DFT results

Compound & Symmetry & Case & experiment & Functional & Remark & Result \\
\hline
ZnTe & - & - & a = 6.101 Å (zincblende, 298 K) & GGA-PBE & - & a-axis lattice constant 6.163 Å \\
KLiTe & P4/nmm & Sr substitutional on K, 1-in-8 replacement & - & GGA-PBEsol & - & a-axis lattice constant 4.767 Å; c lattice constant 7.713 Å; ⟨d⟩ from the doped site to its 9 NNs 3.457 Å; atomic volume change ΔΩ/Ω$_{0}$ 0.559 % \\
MoReSn2S8 & P3m1 & - & - & PBE+D3(BJ) & - & a-axis lattice constant 3.392 Å; c lattice constant 23.59 Å \\
In$_{6}$Se$_{3}$Te$_{2}$S & - & 2D slab & - & GGA-PBEsol & - & a-axis lattice constant 7.038 Å; mean nearest-neighbor separation 2.636 Å; geometric thickness (center to center of the outermost atoms) 5.529 Å; mean interatomic distance between indium and its 4 nearest neighbouring atoms 2.707 Å \\
Ba$_{2}$MnO$_{3}$ & C2/c & - & - & GGA-PBE & not the ground state & a-axis lattice constant 5.948 Å; b-axis lattice constant 11.57 Å; c lattice constant 12.70 Å; lattice parameter β (conventional cell) 93.21 ° \\
LiRuF$_{6}$ & R$\bar{3}$ & Ir substitutional on Ru, 1-in-4 replacement & - & GGA-PBE & doubtful & a-axis lattice constant 5.274 Å; c lattice constant 13.69 Å; atomic volume change ΔΩ/Ω$_{0}$ -0.651 % \\
VWC & Pmn2$_{1}$ & - & - & GGA-PBE & - & a-axis lattice constant 2.959 Å; b-axis lattice constant 5.166 Å; c lattice constant 4.619 Å; D$_{calc}$ 11.61 g/cm³; mean nearest-neighbor separation 2.047 Å; shortest interatomic distance 2.015 Å \\
SnPtS$_{2}$Se$_{2}$ & P3m1 & P substitutional on Se (site 1 of 2), 1-in-8 replacement & - & rev-vdW-DF2 & - & a-axis lattice constant 3.673 Å; c lattice constant 11.51 Å; ⟨d⟩ from the doped site to its 3 NNs 2.597 Å; atomic volume change ΔΩ/Ω$_{0}$ -0.181 % \\
In$_{2}$Al$_{3}$As$_{5}$ & C2 & Pb substitutional on Al (site 1 of 2), 1-in-9 replacement & - & GGA-PBE & - & a-axis lattice constant 13.31 Å; b-axis lattice constant 5.963 Å; c lattice constant 9.414 Å; ⟨d⟩ from the doped site to its 4 NNs 2.800 Å; atomic volume change ΔΩ/Ω$_{0}$ 3.206 % \\
Ta2NbWMo2 & Cmm2 & Hf substituting for Nb, 1 in 4 & - & r²SCAN & - & a-axis lattice constant 3.223 Å; b-axis lattice constant 4.656 Å; c lattice constant 13.46 Å; ⟨d⟩ from the doped site to its 8 NNs 2.822 Å; atomic volume change ΔΩ/Ω$_{0}$ 0.683 % \\
Sc3GaN4 & R-3m & S substituting for N (next to 3 Ga and 3 Sc), 1 in 16 & - & r²SCAN & - & a-axis lattice constant 3.176 Å; c lattice constant 30.89 Å; ⟨d⟩ from the doped site to its 6 NNs 2.386 Å; atomic volume change ΔΩ/Ω$_{0}$ 3.433 % \\
In$_{2}$CO & P3m1 & - & - & GGA-PBE & - & a-axis lattice constant 3.701 Å; c lattice constant 5.751 Å \\
KO$_{4}$Cl & - & (001)-oriented film, ca. 7 Å thick & - & GGA-PBE & - & a-axis lattice constant 5.809 Å; b-axis lattice constant 9.037 Å; mean nearest-neighbor separation 1.702 Å; geometric thickness (center to center of the outermost atoms) 6.600 Å \\
Ga$_{2}$SeS & P$\bar{6}$m2 & Ge substitutional on Ga (next to 1 Ga and 3 Se), 1-in-16 replacement & - & PBE+D3(BJ) & - & a-axis lattice constant 3.713 Å; c lattice constant 15.58 Å; ⟨d⟩ from the doped site to its 4 NNs 2.519 Å; atomic volume change ΔΩ/Ω$_{0}$ 0.603 % \\
Ni & - & - & a = 3.5 Å (fcc) & GGA-PBEsol & - & a-axis lattice constant 3.464 Å \\
MgRhNi$_{2}$C & P4/mmm & - & - & GGA-PBEsol & - & a-axis lattice constant 3.799 Å; c lattice constant 3.976 Å; D$_{calc}$ 7.425 g/cm³; mean nearest-neighbor separation 2.075 Å; mean interatomic distance between rhodium and its 2 nearest neighbouring atoms 1.988 Å \\